formula  symmetry  case  experiment  method  remark  surface energy [J/m2]
silver metagermanate (Ag2GeO3)  Pmmn  (100) surface plane, film thickness 6.1 Å  -  PET-OMAD-S (machine-learned potential)  -  0.60
CrTaN2(010) slab  Cm  film thickness 6.2 Å  -  PET-OMat-S (machine-learned potential)  not the ground state  1.29
VAu4(110) slab  I4/m  film thickness 9.1 Å  -  PET-OMat-S (machine-learned potential)  -  1.07
BeZnO2(110) slab  I-42d  film thickness 6.1 Å  -  PBEsol  doubtful: it includes the strain energy of another functional's geometry  1.55
WMo2(001) slab  Fmmm  film thickness 20.0 Å  -  SevenNet-0 (machine-learned potential)  -  2.48
MgO  Fm-3m  (110) surface, 10.5 Å film  MgO (Fm-3m): mean surface energy 1 J/m² (298 K)  LDA  doubtful: it includes the strain energy of another functional's geometry  2.48
PbSn2O3  P21/m  (010) surface, 3.9 Å film  -  MACE-MPA-0 (machine-learned potential)  -  0.39
MnAu2(001) slab  I4/mmm  film thickness 8.6 Å  -  PBEsol  -  1.62
MgNi2Ga(110) slab  Fm-3m  film thickness 8.3 Å  -  r2SCAN+rVV10  doubtful: it includes the strain energy of another functional's geometry  1.53
Na2AgSn  P63/mmc  (10-10) surface, 12.6 Å film  -  WC  doubtful: it includes the strain energy of another functional's geometry  0.65
ordered Zn0.5Hg0.5S0.5Te0.5(11-20) slab  P3m1  film thickness 8.6 Å  -  PBEsol+D3  doubtful: it includes the strain energy of another functional's geometry  0.37
CsHClF(010) slab  Ima2  film thickness 3.4 Å  -  LDA  doubtful: it includes the strain energy of another functional's geometry  0.21
MgAl4(001) slab  C2/m  film thickness 6.2 Å  -  PBEsol  -  1.17
β-moly disilicide(0001) slab  -  film thickness 4.4 Å  -  r2SCAN  doubtful: it includes the strain energy of another functional's geometry  2.15
InAl2Sb3(11-20) slab  P3m1  film thickness 4.5 Å  -  PBE  -  0.38
ordered Zr0.5Ti0.5O2(100) slab  I-4m2  film thickness 5.9 Å  -  PBE  -  0.66
ordered Sn0.5Ge0.5O2(010) slab  P2_1/c  film thickness 9.3 Å  -  RPBE  doubtful: it includes the strain energy of another functional's geometry  0.61
carborundum (SiC)  P6_3/mmc  (10-10) surface plane, film thickness 9.9 Å  SiC (hexagonal, P63mc): mean surface energy 3 J/m²  LDA  -  3.65
chalcopyrite copper aluminium disulphide(110) slab  -  film thickness 9.4 Å  -  MACE-MPA-0 (machine-learned potential)  -  0.51
HfGeO4  Cmmm  (100) surface, 9.8 Å film  -  SevenNet-0+D3(BJ) (machine-learned potential)  -  1.25
SrPtAs(11-20) slab  P6_3/mmc  film thickness 6.5 Å  -  r2SCAN  doubtful: it includes the strain energy of another functional's geometry  1.04
CoNiAl2(100) slab  P2_1  film thickness 9.1 Å  -  PBEsol  -  2.04
BaCP2(10-10) slab  R-3m  film thickness 7.5 Å  -  PBEsol  -  0.13
TiWCr2C2(110) slab  P4mm  film thickness 6.4 Å  -  MACE-MPA-0 (machine-learned potential)  -  2.30